First-principles data

1. polar orthorhombic (Pca21) HfO2 with Al on 6.25% of the cation sites and compensating vacancies on 1.56% of the O sites, with the dopants filling adjacent cation planes in turn, normal to the polar phase's c axis, stress-free, Hf30Al2O63 cell, uniform polarization reversal with the polar and spacer layers swapping roles: DFT (r2SCAN) (remark: not checked against measurements; another path to the same state is lower) switching barrier 53.2 meV per formula unit
2. wurtzite GaN with Sc on 25% of the cation sites, with the dopants filling adjacent basal planes in turn, stress-free, Ga36Sc12N48 cell, lowest unconstrained path found for polarization reversal in 48 formula units: DFT-PBEsol (remark: not checked against measurements) switching barrier 79.3 meV per formula unit
3. Zn/O co-substituted wurtzite Al0.75Sc0.25N (4.17% of cation sites Zn, 4.17% of anion sites O), zero stress, single Al34Sc12Zn2N46O2 SQS, homogeneous polarization switching via the nonpolar h-BN-like phase: r2SCAN+rVV10 (remark: not checked against measurements) switching barrier 132.5 meV per formula unit, energy of the reversed state relative to the start, with the dopants left in place 10.1 meV per formula unit
4. polar Pca2₁ Hf0.5Zr0.5O2 containing Y on 6.25% of cation sites together with compensating O-site vacancies on 1.56% of O sites, (001) film, εxx = εyy = -3%, single SQS cell (Hf15Zr15Y2O63), lowest unconstrained switching pathway found, 32 f.u. switched: DFT (LDA) (remark: not checked against measurements; the path passes a structure below both polar states) switching barrier 26.4 meV per formula unit
5. wurtzite GaN:Ti with 12.5% cation-site substitution and 4.17% of cation sites vacant for charge compensation, no applied stress, one quasirandom Ga40Ti6N48 supercell, lowest-energy route found for polarity inversion of 48 f.u., path unconstrained: DFT (r2SCAN) (remark: not checked against measurements) switching barrier 102.0 meV per formula unit
6. polar orthorhombic HfO2 with Ce substituting for 6.25% of the cations, film orientation (001), biaxial strain -3%, one Hf30Ce2O64 SQS, switching path: uniform, via tetragonal: DFT-PBEsol (remark: not checked against measurements) switching barrier 66.4 meV per formula unit, energy of the reversed state relative to the start, with the dopants left in place 3.0 meV per formula unit, spontaneous polarization (half the charge switched along c) 60.2 μC/cm²
7. La-doped ferroelectric HfO2 (Pca21, 6.25% cation substitution, 1.56% of O sites vacant for charge compensation) with dopants filling adjacent (001) cation planes one after another, Hf30La2O63 cell at zero stress, coherent polarization reversal along the Pbcm pathway, O ions moving across the cation planes: HSE06 on r2SCAN+rVV10 geometries (remark: not checked against measurements) switching barrier 167.5 meV per formula unit
8. wurtzite AlN with 41.7% Y on the cation sublattice, zero stress, single Al28Y20N48 SQS, homogeneous polarization switching via the nonpolar h-BN-like phase: DFT (r2SCAN) (remark: not checked against measurements) switching barrier 163.7 meV per formula unit, energy of the reversed state relative to the start, with the dopants left in place -8.3 meV per formula unit